First-principles data

amorphous InGaZnO4 with 6.9 OH per nm², bis(ethylcyclopentadienyl)ruthenium adsorbed on a full inhibitor layer of (dimethylamino)trimethylsilane (bound by SiMe3(NMe2) + H* → SiC3H9* + C2H7N; 3.4 per nm²), less one molecule per cell,, 1.16 nm² cell, gas at 10 Pa / transition-state theory on HSE06-D3(BJ)//r2SCAN+rVV10 (remark: not checked against measurements; one patch of a glass that a learned potential made; the slab has a lower form; with estimated vibrations) / lg θeq for molecular adsorption at 250 °C, with no reactions considered: -7.5
the gas-phase ion-pair formation e⁻ + MoO2(OEt) → MoO2⁻ + OEt⁺ (rearranged) + e⁻ / CCSD(T)//ωB97X-D3(BJ) (remark: not checked against measurements; some of this molecule's thresholds have a large triples correction) / thermochemical reaction threshold ΔE(0 K): 8.84 eV
bixbyite In2O3 (Ia-3, no. 206), interstitial H atom complexed with an O vacancy, net spin 1 μB at charge +2 and 0 μB at charge +1, in a metastable form at charge +2 / r2SCAN meta-GGA (remark: one charge is never the lowest (negative U); the pair isn't bound at some charges; this method missed its lab check) / (2+/+) defect level above the top of the valence band: 0.79 eV / (2+/+) defect level below the bottom of the conduction band: 0.87 eV
a-InGaZnO (In:Ga:Zn = 10:1:1), In atom (bonded to 5 O; to 6 O without the defect; 2.90 Å from the defect) at interstitial H (charge -1; as H on metal; nearest metals In at 1.8 Å, In at 2.1 Å, In at 2.9 Å, In at 2.9 Å and In at 3.2 Å) / LAK on r2SCAN geometries (remark: such values missed their lab check, which had only other elements; a learned potential made the glass; usually not the lowest form at this charge) / C_Q(¹¹⁵In): -296 MHz
Si2N2O on Si(001), Si atom (bonded to 1 O at 1.65 Å and 3 N at 1.75 to 1.80 Å; 3.9 Å into the amorphous Si2N2O from the interface) in a stack / HSE06 hybrid DFT (remark: one small model of the interface) / ground-state IAO charge of Si: 1.58 e
added Co atom in a-SiO2, charge +3, Fermi level at mid-gap, mean over cells' lowest sites / r2SCAN+rVV10 on r2SCAN geometries (remark: not checked against measurements; a learned potential made the glass; charge or spin leaves the guest in some cells) / solution energy with respect to elemental bulk Co: 8.01 eV / solution energy referenced to the isolated Co atom: 3.11 eV
gaseous Hf(SiCl(OSiH3)2)Cp2Cl / ωB97X-D3(BJ) / μ: 4.86 D
a-Si3N4 with 4.3 NH2/nm² and 4.3 NH/nm², reaction N-H* + Hf(NMe2)4 → N-Hf(NMe2)3* + HNMe2 (Hf(NMe2)4 = tetrakis(dimethylamido)hafnium) at a full inhibitor layer of 1,2,4-triazole (bound by triazole + NH2* → C2H2N3* + NH3; 3.4 per nm²), less one molecule per cell,, 1.16 nm² cell, gas at 10 Pa / transition-state theory on optB88-vdW//r2SCAN+rVV10 (remark: not checked against measurements; its edge-sharing tetrahedra may be unusually reactive; one patch of a glass that a learned potential made; the slab has a lower form; with estimated vibrations) / activation energy of the reaction from the adsorbed state, from the local Arrhenius slope at 250 °C: 1.15 eV / log10 of the rate constant from the adsorbed state in s⁻¹ at 250 °C: 2.0 / log10 of the probability of reaction per gas-surface collision at 250 °C: -7.2
V_O + 2 H near the a-HfO2/a-In2O3 interface, 1.3 Å into the amorphous In2O3 from interface 1 / HSE06 hybrid DFT (remark: one site in one model; shallow levels aren't counted; the passivant doesn't stay bonded at the defect; a nearby site is lower; a lower state of another sort isn't counted) / Fermi-level-independent charge state in the band gap of amorphous In2O3: 4 e
a-TiO2 (4.1 OH/nm²), H2O adsorbed on a full inhibitor layer of 3-hexyne (bound by hexyne + H* → C6H11*; 2.7 per nm²), 1.46 nm² cell, gas at 10 Pa / transition-state theory on r2SCAN+rVV10 (remark: this method missed its lab check on layers' densities and losses; one patch of a glass that a learned potential made) / lg θeq for molecular adsorption at 250 °C, with no reactions considered: -4.0
Ru(0001)-(2×2) with 0.25 ML of O in hcp sites, adsorbed product of the step Ru(dmbd)(CO)3 → C9H9O3Ru* + H* (Ru(dmbd)(CO)3 dissociates at a C-H bond of one of the diene's methyls; dmbd = 2,3-dimethylbutadiene), coverage 0.99 per nm² / r2SCAN on r2SCAN+rVV10 geometries (remark: the product may have lower forms) / work function (WF) of the surface with the adsorbed species: 4.23 eV
AlCu (C2/m, no. 12), (110) surface, outer planes as cut: Cu/Al/Cu/Cu at depths of 0.0/0.4/0.6/1.0 Å, axes: 12.1 × 4.1 × 6.9 Å / optB88-vdW//rev-vdW-DF2 (remark: not checked against measurements) / surface energy σ (at mid-range chemical potentials): 1.61 J m⁻²
wurtzite Al0.67Sc0.33N with 16.7% Lu on the cation sublattice, stress-free, one quasi-random Al24Sc16Lu8N48 cell, uniform polarization reversal through the layered hexagonal structure / DFT (PBEsol) (remark: the same calculation in r2SCAN+rVV10 missed its lab check; real films switch at far lower fields) / intrinsic coercive field for forward switching, from the steepest slope of the energy path: 5.7 MV/cm / intrinsic coercive field from the maximum slope of the switching path, backward: 5.9 MV/cm
sinoite (Si2N2O), interstitial H atom complexed with a B atom occupying a Si lattice site, charge -1, spin 1/2, about C1 symmetry, nucleus: Si with 1 O at 1.64 Å and 3 N at 1.71 to 1.74 Å, 2.82 Å from the atom with the most spin / r2SCAN on HSE06 geometries (remark: this charge is never the stable one; the isotropic part lacks core polarization) / isotropic hyperfine constant a(²⁹Si): -2.73 MHz / ²⁹Si dipolar hyperfine coupling T (A∥ = a_iso + 2T): -0.49 MHz
GaN(0001), with OH on three in four of the top Ga atoms and H2O on the rest, after adsorbing 3.8 HCl per nm², removal of one surface atom as GaCl3(g), 1.05 nm² cell / HSE06//r2SCAN+rVV10 (remark: not checked against measurements; a rebuilt layer, which a real surface needn't reach; an upper bound; the polar slab has an unscreened field; the starting surface has a lower form) / removal energy at the easiest site found, with any ligands taken from the surface: 3.34 eV
atomic B adsorbed on Ir(211) precovered with 14.6 F per nm², 1.09 nm² cell / rev-vdW-DF2 (remark: the layer rearranges into a higher form than its reference, and a lower one may exist; an adsorbed state may be short-lived; the layer has a lower arrangement that the search missed) / net atoms-in-molecules (AIM) charge of the adsorbate: 0.62 e / work function change upon adsorption, ΔΦ: -0.31 eV / upper end of the adsorbate's harmonic vibrational spectrum: 654 cm⁻¹